Computed values

Q: What does ωB97M-V//r2SCAN+rVV10 give for the reaction O-H* + SiH2(NEt2)2 → O-SiH(NEt2)2* + H2 (SiH2(NEt2)2 = bis(diethylamino)silane) on amorphous SiO2 with 4.1×10¹⁴ OH/cm² (1.45 nm² cell) (remark: r2SCAN+rVV10 missed its lab check on barriers; one patch of a glass that a learned potential made; the adsorbed and transition states count from slightly different forms of the surface; the slab has a lower form)?
A: The activation barrier from the adsorbed state is 1.50 eV.

Q: What does rev-vdW-DF2//r2SCAN+rVV10 give for the reaction B2H6(g) → BH3* + BH3(g) (dissociative adsorption) at the two atoms of one dimer (bare Si and bare Si) on otherwise Br-saturated Si(001)(2×1) (2.36 nm² cell) (remark: r2SCAN+rVV10 missed its lab check on barriers; the saddle covers only part of the step)?
A: The activation energy from the adsorbed state is 0.25 eV, the ETS relative to separated reactants is -0.19 eV and the max(Ej − Ei) over all states i and later states j of the reaction path, including the desorbed state is 0.49 eV.